{"compound": "NaTl2MnBr6", "space_group": "P-1", "method": "r2SCAN+U+rVV10", "net spin moment [μ_B/atom]": 0.40}
{"compound": "La5InSi2", "space_group": "I4/mcm", "method": "r²SCAN", "net spin moment [μ_B/atom]": 0.02}
{"compound": "VRu3Si2", "space_group": "P4/mmm", "method": "r²SCAN", "net spin moment [μ_B/atom]": 0.19}
{"compound": "MgZnMnO4", "space_group": "Imma", "method": "r2SCAN+U", "net spin moment [μ_B/atom]": 0.00}